First-principles data

Calculations on a neutral H interstitial in WMoS2Se2 (P3m1) (36-atom cell) with r2SCAN+D3(BJ) yield a maximum host-atom displacement of 0.053 Å. Calculations on a neutral H interstitial in HfZr7N8 (C2/m) (32-atom cell) with r²SCAN yield a maximum host-atom displacement of 0.130 Å. With GGA-PBEsol, we obtain for a neutral Cu interstitial ($\mathrm{Cu_{i}}$) in Tl$_2$SiF$_6$ (Fm-3m) (36-atom supercell) a maximum host-atom displacement of 0.458 Å. With GGA-PBEsol, we obtain for the neutral Al self-interstitial ($\mathrm{Al_{i}}$) in Ta$_6$AlSiC$_4$ (P-6m2) (48-atom supercell) a maximum host-atom displacement of 0.878 Å. With GGA-PBE, we obtain for a neutral O interstitial ($\mathrm{O_{i}}$) in Ta$_2$N (P-31m) (27-atom supercell) a maximum host-atom displacement of 0.077 Å. With GGA-PBEsol, we obtain for a neutral O interstitial ($\mathrm{O_{i}}$) in B2 CoAl (Pm-3m) (32-atom supercell) a maximum host-atom displacement of 0.399 Å. Calculations on a neutral Cs interstitial in CsCl-type CsI (Pm-3m) (32-atom cell) with GGA-PBE yield a maximum host-atom displacement of 1.350 Å. Calculations on a neutral H interstitial ($\mathrm{H_{i}}$) in SiGe (P3m1) (32-atom supercell) with GGA-PBEsol yield a maximum host-atom displacement of 0.471 Å.